Simulation summary

* α-ZnP2, [001] axis strained uniaxially by -1.5%: PET-OMat-S (machine-learned potential) strain-induced change in total energy 1.329 meV/atom, longitudinal stress in uniaxial tension (+) or compression (−) -1.413 GPa
* Cu4SSeTe2 in No. 156, biaxially strained by +2% in the (10-10) plane: MACE-MPA-0 (machine-learned potential) strain-induced change in total energy 3.124 meV/atom, mean in-plane normal stress in the tension-positive convention 1.128 GPa
* Cs2AgCl7 in No. 139, [001] axis strained uniaxially by +0.8%: PBEsol strain-induced change in total energy 0.205 meV/atom, longitudinal stress in uniaxial tension (+) or compression (−) 0.273 GPa
* half-Heusler TaRuSb, uniaxial ε_[001] = +3.6%, ε⊥ = 0: LDA strain-induced change in total energy 20.12 meV/atom, longitudinal stress in uniaxial tension (+) or compression (−) 9.762 GPa
* SnPb4SeTe4 in No. 12, [001] axis strained uniaxially by +2%: GFN1-xTB (tight binding) strain-induced change in total energy 1.706 meV/atom, longitudinal stress in uniaxial tension (+) or compression (−) 0.988 GPa
* ScRhAu2 in No. 123, [110] axis strained uniaxially by -3%: PBEsol (remark: doubtful) strain-induced change in total energy 9.080 meV/atom
* In2AlBAs4 in No. 38, +2.25% equibiaxial strain in (001), other strain components zero: r2SCAN0 strain-induced change in total energy 12.07 meV/atom, mean in-plane normal stress in the tension-positive convention 3.601 GPa
* GaS in No. 166, [11-20] axis strained uniaxially by -3%: LDA strain-induced change in total energy 6.681 meV/atom, longitudinal stress in uniaxial tension (+) or compression (−) -3.572 GPa
* half-Heusler TiPtGe in No. 216, biaxially strained by -1.5% in the (110) plane: r²SCAN strain-induced change in total energy 7.712 meV/atom, mean in-plane normal stress in the tension-positive convention -4.642 GPa
* HgZn3S2Se2 in Pm, +3% uniaxial strain along [100], other dimensions held: SOGGA strain-induced change in total energy 7.122 meV/atom, longitudinal stress in uniaxial tension (+) or compression (−) 3.551 GPa
* CuHg2GaTe3S in No. 8, biaxially strained by +3.6% in the (001) plane: LDA strain-induced change in total energy 11.57 meV/atom, mean in-plane normal stress in the tension-positive convention 1.800 GPa
* B2NP in No. 160, +1.5% equibiaxial strain in (0001), other strain components zero: r²SCAN strain-induced change in total energy 6.620 meV/atom, mean in-plane normal stress in the tension-positive convention 7.821 GPa
* B3NP2 in No. 44, [010] axis strained uniaxially by +1.5%: LDA strain-induced change in total energy 3.138 meV/atom, longitudinal stress in uniaxial tension (+) or compression (−) 7.054 GPa
* B1 AlN, [111] axis strained uniaxially by +0.8%: LDA strain-induced change in total energy 0.986 meV/atom, longitudinal stress in uniaxial tension (+) or compression (−) 5.547 GPa
* Tl3VO4 in No. 44, [100] axis strained uniaxially by -0.75%: r²SCAN strain-induced change in total energy 0.192 meV/atom, longitudinal stress in uniaxial tension (+) or compression (−) -0.409 GPa
* 1T-HfSe2, sheared by +3.6% between the [1-100] and [11-20] axes: rev-vdW-DF2 strain-induced change in total energy 4.806 meV/atom, shear stress τ 1.708 GPa
* InGa5As3Sb3 in P3m1, +0.8% biaxial strain in the (0001) plane: PBEsol strain-induced change in total energy 1.312 meV/atom, mean in-plane normal stress in the tension-positive convention 0.975 GPa
* SeO2 in P42/mbc, -3% biaxial strain in the (001) plane: r2SCAN+D3(BJ) strain-induced change in total energy 5.768 meV/atom, mean in-plane normal stress in the tension-positive convention -2.322 GPa
* NaScAg2Cl6 in No. 146, biaxially strained by +0.75% in the (0001) plane: PBEsol strain-induced change in total energy 0.349 meV/atom, mean in-plane normal stress in the tension-positive convention 0.323 GPa
* PdRuF6 in No. 148, biaxially strained by -0.5% in the (0001) plane: SevenNet-0 (machine-learned potential) strain-induced change in total energy 0.040 meV/atom, mean in-plane normal stress in the tension-positive convention -0.092 GPa
* Mo2RuIr5Al4 in No. 139, [100] axis strained uniaxially by +0.8%: PET-MAD-S 1.6 (machine-learned potential) strain-induced change in total energy 0.824 meV/atom, longitudinal stress in uniaxial tension (+) or compression (−) 2.359 GPa
* InAl3AsSb3 in No. 8, +3% equibiaxial strain in (001), other strain components zero: SevenNet-0 (machine-learned potential) strain-induced change in total energy 16.69 meV/atom, mean in-plane normal stress in the tension-positive convention 2.778 GPa
* HgP2 in No. 33, [001] axis strained uniaxially by +0.75%: optB88-vdW strain-induced change in total energy 0.237 meV/atom, longitudinal stress in uniaxial tension (+) or compression (−) 0.437 GPa
* stannite Cu2ZnGeSe4 in I-42m, +2% biaxial strain in the (001) plane: PBEsol strain-induced change in total energy 3.980 meV/atom, mean in-plane normal stress in the tension-positive convention 1.448 GPa
* MnNi5 in Cmmm, +1.12% shear strain between [100] and [010]: MACE-MPA-0 (machine-learned potential) strain-induced change in total energy 0.536 meV/atom, shear stress τ 1.362 GPa
* MgAl2O4 spinel, uniaxial ε_[110] = +2%, ε⊥ = 0: LDA strain-induced change in total energy 3.918 meV/atom, longitudinal stress in uniaxial tension (+) or compression (−) 7.108 GPa
* InAlP2 in P-4m2, -1.5% biaxial strain in the (100) plane: GFN1-xTB (tight binding) strain-induced change in total energy 3.974 meV/atom, mean in-plane normal stress in the tension-positive convention -1.796 GPa
* MgZnO2 in No. 166, sheared by +5.4% between the [0001] and [11-20] axes: PET-MAD-S 1.6 (machine-learned potential) strain-induced change in total energy 6.560 meV/atom, shear stress τ 4.054 GPa
* CdZn3O4 in No. 115, [001] axis strained uniaxially by -1%: r²SCAN strain-induced change in total energy 0.187 meV/atom, longitudinal stress in uniaxial tension (+) or compression (−) -0.459 GPa
* ScAl3N4 in No. 38, uniaxial ε_[010] = -2.4%, ε⊥ = 0: r²SCAN strain-induced change in total energy 7.553 meV/atom, longitudinal stress in uniaxial tension (+) or compression (−) -8.684 GPa
* Cd2Hg2ZnSe5 in Cm, -0.75% biaxial strain in the (001) plane: PET-OMAD-S (machine-learned potential) strain-induced change in total energy 0.554 meV/atom, mean in-plane normal stress in the tension-positive convention -0.439 GPa
* InGa3N3As in No. 8, biaxially strained by +1% in the (010) plane: PET-OMat-S (machine-learned potential) strain-induced change in total energy 1.827 meV/atom, mean in-plane normal stress in the tension-positive convention 1.915 GPa